Simulation summary

Q: What does r²SCAN give for V4GaPb (space group P4/mmm)?
A: The density of states within about 0.2 eV of the Fermi energy is 0.592 states/eV per atom.

Task: estimate the MACE-MPA-0 (machine-learned potential) result for Sc3HfAl8 (space group P3m1) (remark: without LO-TO splitting).
Answer: maximum zone-center phonon frequency (no LO-TO splitting) 426 cm⁻¹

Task: estimate the GGA-PBEsol result for Hf2CN4 (space group P-3m1) (remark: without LO-TO splitting).
Answer: maximum zone-center phonon frequency (no LO-TO splitting) 2086 cm⁻¹

Q: What does r²SCAN give for ZnC4H4Se4 (space group C2)?
A: The frequency of the lowest Γ-point optical mode (negative values denote imaginary frequencies) is 37.28 cm⁻¹, the direction-averaged optical dielectric constant is 4.022 and the directionally averaged long-wavelength refractive index is 2.006.

Q: What does optB88-vdW give for TeCl3 (space group Cm)?
A: The frequency of the lowest Γ-point optical mode (negative values denote imaginary frequencies) is 41.92 cm⁻¹.

Q: What does GGA-PBEsol give for ScAl5N6 (space group P-4m2) (+0.8% biaxial strain in the (110) plane) (remark: without LO-TO splitting)?
A: The maximum zone-center phonon frequency (no LO-TO splitting) is 825 cm⁻¹.

Q: What does PET-OMAD-S (machine-learned potential) give for La2YSn (space group P4/mmm)?
A: The C44 is 32.84 GPa, the Poisson's ratio (Voigt–Reuss–Hill average) is 0.263, the polycrystalline longitudinal elastic wave velocity vl is 3.499 km s⁻¹, the shear sound speed (polycrystalline) is 1.983 km s⁻¹ and the elastic Debye temperature θD is 214.6 K.

Q: What does r²SCAN give for Cu2CdSiSeTe3 (space group Cm) (-3% strain applied along the [100] axis) (remark: without LO-TO splitting)?
A: The maximum zone-center phonon frequency (no LO-TO splitting) is 373 cm⁻¹.

Task: estimate the GGA-PBEsol result for Mg6In2N (space group Fm-3m) (remark: without LO-TO splitting).
Answer: maximum zone-center phonon frequency (no LO-TO splitting) 433 cm⁻¹

Task: estimate the HISS result for Cs3LuBrCl5 (space group P1).
Answer: electron band mass 0.44 m₀

Task: estimate the LDA result for AgAl3Sb2Te2 (space group P-4m2) (remark: doubtful: it includes the strain energy of another functional's geometry).
Answer: formation energy from the elements -0.19 eV/atom

Q: What does LDA+U give for Y2PdAg (space group P4/mmm)?
A: The average Fermi velocity is 5.465 10⁵ m/s.